| Crystal | System | Method | Remark | Infrared intensity I⊥ (per cell, field perpendicular to the surface plane) [km/mol] |
|---|---|---|---|---|
| α-cristobalite SiO2(101) surface with 4.9 single silanol groups per nm² | band of the Si-O stretch of OH bonded to Hf and Si (one mode per cell) at the reacting site after the step O-HfBr3* + NH3 → O-HfBr2(NH2)* + HBr (earlier: HfBr4 binds at O-H and loses Br as HBr), computational cell 1.6 nm² in area | rev-vdW-DF2 | not checked against measurements; the product may have lower forms | 56 |